Calculated properties

hexagonal ScHS (space group P-6m2); derived from diffusion Monte Carlo on cohesion (with LDA's fixed nodes, against r²SCAN+rVV10); cohesive-energy reduction from diffusion quantum Monte Carlo 0.22 eV/atom
hexagonal YHSe (space group P-6m2); derived from diffusion Monte Carlo on cohesion (with LDA's fixed nodes, against r²SCAN+rVV10); cohesive-energy reduction from diffusion quantum Monte Carlo 0.03 eV/atom
trigonal AlSrSiH (space group P3m1); derived from diffusion Monte Carlo on cohesion (with LDA's fixed nodes, against r²SCAN+rVV10); cohesive-energy reduction from diffusion quantum Monte Carlo 0.24 eV/atom
HCl (space group Cmc21); derived from diffusion Monte Carlo on cohesion (with LDA's fixed nodes, against r²SCAN+rVV10); cohesive-energy reduction from diffusion quantum Monte Carlo 0.03 eV/atom
tetragonal ordered BeSe0.5S0.5 (space group P-4m2); derived from diffusion Monte Carlo on cohesion (with LDA's fixed nodes, against r²SCAN); cohesive-energy reduction from diffusion quantum Monte Carlo 0.17 eV/atom
monoclinic ClO2F (space group Cm); derived from diffusion Monte Carlo on cohesion (with LDA's fixed nodes, against r²SCAN+rVV10); cohesive-energy reduction from diffusion quantum Monte Carlo 0.32 eV/atom
BrF5 (space group I4); derived from diffusion Monte Carlo on cohesion (with LDA's fixed nodes, against r²SCAN+rVV10); cohesive-energy reduction from diffusion quantum Monte Carlo 0.26 eV/atom
rhombohedral NaSbTe2 (space group R-3m); derived from diffusion Monte Carlo on cohesion (with LDA's fixed nodes, against r²SCAN); cohesive-energy reduction from diffusion quantum Monte Carlo -0.02 eV/atom